Calculated properties

formula  system  theory  remark  quadrupole coupling C_Q of ¹⁷O [MHz]  field-gradient asymmetry η
amorphous ternary oxide containing indium and zinc in a mole ratio of 5 to 1  O atom (bonded to 4 In; to 3 In without the defect; 2.66 Å from the defect) at interstitial H (charge -1; as a hydroxyl; nearest metals In at 2.5 Å, In at 2.6 Å, In at 2.6 Å, In at 2.8 Å and In at 2.9 Å)  DFT (r2SCAN)  such values missed their lab check; a learned potential made the glass; it may ionize in a larger cell; metals trap two of the electrons, and in HSE06 such forms are almost never as stable as charge +1; the sign means little, as η is near 1  -1.15  0.95